Simulation summary

single interstitial Rh atom in a-In2O3, charge state +3, averaged over cells by r2SCAN (remark: not checked against measurements; a learned potential made the glass; charge or spin leaves the guest in some cells; a lower path may be missing) -> barrier to migrate 10 Å from its lowest site 3.65 eV
monoclinic ZrO2 (P21/c, #14), C substituting for O, O site type: 3 × Zr at mean 2.09 Å, spin polarization 0 μB at q = +4 and 1 μB at q = +3 by HSE06 (remark: it has rearranged away from the named sites; the host also self-traps holes; such energies were too low in their lab check) -> vertical emission energy if radiative (hole capture at charge +3) 1.33 eV, vertical photoionization energy (hole release from charge +4) 3.83 eV